Calculated properties

At the r2SCAN with spin–orbit coupling level, conduction electrons in TaS4 (C2/c, no. 15) (remark: The undoped crystal's own electrons and holes change the coefficient by 10 μV/K or more up to 10¹⁸ per cm³ at 600 K and up to 10¹⁹ at 900 K, and the second set's often at heavier doping and lower temperature too. Those values hang on the gap, and on giving electrons and holes the same relaxation time. r2SCAN usually makes a gap too narrow. HSE06 gives these bands a gap of 1.29 eV) shows a highest power factor over relaxation time (with a coefficient of at least 100 microvolt per K, 300 K) of 9.8 ×10¹⁰ W/(m K² s). According to r2SCAN+U and HSE06, CuFeF6 (R-3, no. 148) has a strongest infrared line of 525 cm-1, a strongest infrared line's intensity of 1563 km/mol, a total infrared intensity of 3483 km/mol and a highest polar longitudinal frequency of 655 cm-1. According to DFT-r2SCAN, GaCrV3Se8 (R3m, no. 160) (at T = 600 K) has a lattice thermal conductivity (a) of 2.9 W/(m K), a lattice thermal conductivity (b) of 2.9 W/(m K) and a lattice thermal conductivity (c) of 2.9 W/(m K). At the DFT-r2SCAN level, Ti4C3N (Pm-3m, no. 221) shows a mean linear thermal expansion at 300 K of 6.4 ppm/K, a mean linear thermal expansion from 300 to 1000 K of 8.1 ppm/K, a fully quasi harmonic thermal expansion at 300 K of 6.6 ppm/K, a mean Gruneisen parameter at 300 K of 1.79, a thermal pressure at 300 K of 5.1 MPa/K and a zero point swelling of 0.78 % of volume.